Calculated properties

Calculations on a LuIn3(110) slab [Pm-3m] with PBE yield an E_vac − EF of 3.90 eV.
With r2SCAN, we obtain for a Hf3Cu3Sn3Sb(11-20) slab [R3c] an E_vac − EF of 4.57 eV.
With r2SCAN, we obtain for the (001) surface of La2Ru2Al [Immm] an E_vac − EF of 2.28 eV.
Calculations on a ZnAl8As9(100) slab [Imm2] with r2SCAN yield an E_vac − EF of 5.56 eV.
With r2SCAN, we obtain for a fcc nickel hydride(111) slab (spin polarisation off) an E_vac − EF of 5.23 eV.
With r2SCAN, we obtain for an Yb2Pd2Cd(310) slab [P4/mbm] an E_vac − EF of 3.48 eV.
With r²SCAN+rVV10, we obtain for a ZrGeTe(001) slab [P4/nmm] an E_vac − EF of 4.82 eV.
With PBE, we obtain for a SrAgSn(010) slab [Pnma] an E_vac − EF of 3.40 eV.
Calculations on a SrNiSn2(021) slab [Cmcm] (spin polarisation off) with PBE yield an E_vac − EF of 2.90 eV.
Calculations on the (110) surface of PaOs3B [Pm-3m] with r2SCAN yield an E_vac − EF of 4.46 eV.
Calculations on a rocksalt thorium monoselenide(100) slab with r²SCAN+rVV10 yield an E_vac − EF of 2.45 eV.
Calculations on the (0001) surface of Rh3B2Bi [P-6m2] with r²SCAN+rVV10 yield an E_vac − EF of 4.43 eV.